compound	space group	functional	G-modulus [GPa]	tensile modulus [GPa]
Ti29N35	I4/m	r2SCAN	178	432
Sc₂InS₄	#227	r2SCAN	21	57
Fe(NO₃)₂	#15	r²SCAN+U+rVV10	18	47
Ni₇CuGe₂Si₂	#189	r2SCAN	47	129